Calculated properties

compound; case; method; remark; ¹¹B Fermi contact term A_iso [MHz]; axial part b of the boron-11 hyperfine tensor (where A∥ = a + 2b) [MHz]
c-boron nitride; beryllium–carbon defect pair (Be_B–C_N), charge -1, spin 1/2, about C3v symmetry, nucleus: B with 1 C at 1.55 Å and 3 N at 1.57 to 1.59 Å, 1.55 Å from the atom with the most spin, mean of 3 alike; DFT-HSE06; in a test radical the isotropic part was over 25% off the all-electron value; -14.3; 3.09